Computed values

Sc2InN (P63/mmc)
functional: DFT-r2SCAN
N 2p orbital occupancy per atom: 4.2
EF-referenced center of mass of the occupied N 2p partial DOS: -4.15 eV

Mg3Rh3CuGa2 (P-62m)
functional: DFT-r2SCAN
Rh-4d N(EF) per eV per Rh atom: 0.42
Cu-3d N(EF) per eV per Cu atom: 0.035
Ga-4s N(EF) per eV per Ga atom: 0.038
Ga-4p N(EF) per eV per Ga atom: 0.27

K3In2Sb3 (Cmcm), antimony-121 Mössbauer spectra
functional: r²SCAN+rVV10
site-averaged isomer shift δIS (rel. to InSb): -0.10 mm/s

BaCa6Mg2 (C2/m)
functional: DFT-r2SCAN
magnetic moment per atom: 0.02 μ_B/atom